First-principles data

crystal, space group, case, functional, remark, result
indium(III) phosphide (InP), F-43m, "F_i at the 90° P-core Shockley partial, Burgers vector 1/6⟨112⟩, line along ⟨110⟩, glide plane (111), core structure: glide set, with the double-period reconstruction, one defect per 16.7 Å of line", r²SCAN, "this method missed its lab check in Si; includes the potential of a charged line, which depends on the cell", "defect–dislocation binding energy at E_F = E_V + 0.49 eV, positive for attraction 0.81 eV; defect–dislocation binding energy at E_F = E_V + 1.03 eV, positive for attraction 0.81 eV"
silicon carbide (SiC), P63mc, "Si-site Cr at the Si-core 90° partial (Shockley type, basal plane), 4H polytype, Burgers vector 1/3⟨1-100⟩, line along ⟨11-20⟩, glide plane (0001), core structure: glide set, with the double-period reconstruction, one defect per 12.3 Å of line", r²SCAN, this method missed its lab check in Si, binding energy to the dislocation in charge state 0 (positive = attractive) 0.62 eV; binding energy to the dislocation in charge state +1 (positive = attractive) 1.62 eV; binding energy to the dislocation in charge state -1 (positive = attractive) 1.25 eV
platinum (Pt), Fm-3m, "substitutional Os on the Pt site at the 1/2⟨110⟩ 60° dislocation, Burgers vector b = 1/2⟨110⟩, ξ = ⟨110⟩, glide on (111), linear defect density of 1 per 8.3 Å", GGA-PBEsol, "the same calculation in r2SCAN missed its lab check in other metals; only the best place tried, as it's hardly bound or is repelled", "E_b to the dislocation, positive if attractive -0.01 eV"
gallium(III) phosphide (GaP), F-43m, "copper on the gallium sublattice at the P-core 30° Shockley partial dislocation, Burgers vector 1/6⟨112⟩, line along ⟨110⟩, glide plane (111), core structure: glide set, with its core atoms paired along the line, one defect per 15.4 Å of line", dielectric-dependent r2SCAN hybrid on r2SCAN geometries, "the same calculation in r2SCAN missed its lab check in Si; includes the potential of a charged line, which depends on the cell", binding energy to the dislocation in charge state -2 (positive = attractive) 0.74 eV
ZnS, F-43m, "Mg on Zn's site at the Zn core of the 30° Shockley partial, Burgers vector 1/6⟨112⟩, line along ⟨110⟩, glide plane (111), core structure: glide set, unreconstructed, one defect per 15.2 Å of line", HSE06 on r2SCAN geometries, the same calculation in r2SCAN missed its lab check in Si, binding energy to the dislocation in charge state 0 (positive = attractive) 0.08 eV
gallium(III) arsenide (GaAs), F-43m, "Ni_i at the core of the undissociated screw dislocation, Burgers vector 1/2⟨110⟩, line along ⟨110⟩, core structure: glide set, reconstructed with a double period, one defect per 16.0 Å of line", HSE06 on r2SCAN geometries, the same calculation in r2SCAN missed its lab check in Si, binding energy to the dislocation in charge state 0 (positive = attractive) 1.16 eV
cadmium telluride (CdTe), F-43m, "sodium on the cadmium sublattice at the Te-core 30° Shockley partial dislocation, dislocation with b = 1/6⟨112⟩ and u = ⟨110⟩ on the (111) slip plane, lowest-energy core found, one defect per 18.5 Å of dislocation", HSE06 on r2SCAN geometries, "the same calculation in r2SCAN missed its lab check in Si; the core shifts or is rebuilt, so it depends on the defects' spacing; includes the potential of a charged line, which depends on the cell", "defect–dislocation binding energy at E_F = E_V + 0.82 eV, positive for attraction 0.68 eV; defect–dislocation binding energy at E_F = E_V + 1.46 eV, positive for attraction 0.03 eV"
silicon (Si), Fd-3m, "substitutional Cr on the Si site at the 30° Shockley partial dislocation, Burgers vector 1/6⟨112⟩, line along ⟨110⟩, glide plane (111), core structure: glide set, with its core atoms paired along the line, one defect per 15.4 Å of line", r²SCAN, this method missed its lab check, "defect–dislocation binding energy at E_F = E_V + 0.14 eV, positive for attraction 0.49 eV; defect–dislocation binding energy at E_F = E_V + 0.73 eV, positive for attraction 0.88 eV"
boron arsenide (BAs), F-43m, "gold on the boron sublattice at the As-core 30° Shockley partial dislocation, Burgers vector 1/6⟨112⟩, line along ⟨110⟩, glide plane (111), core structure: glide set, with its core atoms paired along the line, one defect per 13.5 Å of line", r²SCAN, this method missed its lab check in Si, binding energy to the dislocation in charge state 0 (positive = attractive) 2.14 eV; binding energy to the dislocation in charge state -1 (positive = attractive) 2.00 eV; binding energy to the dislocation in charge state -2 (positive = attractive) 2.46 eV
tantalum metal (Ta), Im-3m, "substitutional Sn on the Ta site at the 1/2⟨111⟩ 71° mixed dislocation, Burgers vector b = 1/2⟨111⟩, ξ = ⟨111⟩, glide on (110), linear defect density of 1 per 8.5 Å", RPBE on PBEsol geometries, the same calculation in r2SCAN missed its lab check, "E_b to the dislocation, positive if attractive 0.15 eV"
elemental silver (Ag), Fm-3m, "carbon interstitial at an edge dislocation with Burgers vector b = 1/2⟨110⟩, Burgers vector b = 1/2⟨110⟩, ξ = ⟨112⟩, glide on (111), linear defect density of 1 per 9.9 Å", RPBE on PBEsol geometries, the same calculation in r2SCAN missed its lab check, "E_b to the dislocation, positive if attractive 0.20 eV"
gallium(III) nitride (GaN), P63mc, "S replacing N at an edge-type threading dislocation with an a-type Burgers vector, Burgers vector 1/3⟨11-20⟩, line along [0001], glide plane (1-100), core structure: 8 ring, one defect per 10.4 Å of line", dielectric-dependent r2SCAN hybrid on r2SCAN geometries, "the same calculation in r2SCAN missed its lab check in Si; the clean core has a lower form, which was corrected for; the core shifts or is rebuilt, so it depends on the defects' spacing", binding energy to the dislocation in charge state +1 (positive = attractive) 2.00 eV
aluminum antimonide (AlSb), F-43m, "oxygen on the antimony sublattice at the Al-core 30° Shockley partial dislocation, Burgers vector 1/6⟨112⟩, line along ⟨110⟩, glide plane (111), core structure: glide set, with its core atoms paired along the line, one defect per 17.5 Å of line", r²SCAN, this method missed its lab check in Si, binding energy to the dislocation in charge state 0 (positive = attractive) 1.02 eV
Nb, Im-3m, "interstitial C at the 1/2⟨111⟩ screw dislocation, Burgers vector 1/2⟨111⟩, line along ⟨111⟩, one defect per 8.5 Å of line", r2SCAN on PBEsol geometries, this method missed its lab check in other metals, "E_b to the dislocation, positive if attractive 0.17 eV"
molybdenum (Mo), Im-3m, "substitutional Cr on the Mo site at the 1/2⟨111⟩ 71° mixed dislocation, Burgers vector b = 1/2⟨111⟩, ξ = ⟨111⟩, glide on (110), linear defect density of 1 per 8.1 Å", r2SCAN on PBEsol geometries, this method missed its lab check in other metals, "E_b to the dislocation, positive if attractive 0.72 eV"
aluminum arsenide (AlAs), F-43m, "silicon on the aluminum sublattice at the As-core 90° Shockley partial dislocation, Burgers vector 1/6⟨112⟩, line along ⟨110⟩, glide plane (111), core structure: glide set, with the double-period reconstruction, one defect per 16.1 Å of line", HSE06 on r2SCAN geometries, "the same calculation in r2SCAN missed its lab check in Si; only the best place tried, as it's hardly bound or is repelled; includes the potential of a charged line, which depends on the cell", binding energy to the dislocation in charge state +1 (positive = attractive) 0.02 eV
Ge, Fd-3m, "interstitial O at the 90° Shockley partial, Burgers vector 1/6⟨112⟩, line along ⟨110⟩, glide plane (111), core structure: glide set, with the single-period reconstruction, one defect per 16.1 Å of line", r²SCAN, this method missed its lab check in Si, binding energy to the dislocation in charge state 0 (positive = attractive) 0.90 eV
tungsten (W), Im-3m, "substitutional Mg on the W site at the 1/2⟨111⟩ 71° mixed dislocation, Burgers vector b = 1/2⟨111⟩, ξ = ⟨111⟩, glide on (110), linear defect density of 1 per 8.2 Å", r2SCAN on PBEsol geometries, this method missed its lab check, "E_b to the dislocation, positive if attractive 0.67 eV"
GaSb, F-43m, "interstitial Be at the Sb core of the 90° Shockley partial, Burgers vector 1/6⟨112⟩, line along ⟨110⟩, glide plane (111), core structure: glide set, with the double-period reconstruction, one defect per 17.3 Å of line", r²SCAN, "this method missed its lab check in Si; the core shifts or is rebuilt, so it depends on the defects' spacing; includes the potential of a charged line, which depends on the cell", "E_b to the dislocation (E_b > 0 attractive), E_F at midgap, q_core = -2, q_bulk = 0 1.31 eV"